| Crystal | Space group | Case | Method | Remark | Result |
|---|---|---|---|---|---|
| Hf2MnCo intermetallic | P4/mmm | (100)-oriented surface, top layer half a plane of Hf, then MnCo | DFT (r2SCAN) | - | surface energy 2.30 J/m2 |
| strontium magnesium tungstate (Sr2MgWO6) | I4/m | N_O, on the 4e position, fractional coordinates 0, 0, 0.26 | hybrid DFT (HSE06) | further charges may be stable | transition level above valence band (+3/+2) 0.66 eV; transition level below conduction band (+3/+2) 3.80 eV; transition level above valence band (+2/-1) 1.61 eV; transition level below conduction band (+2/-1) 2.85 eV |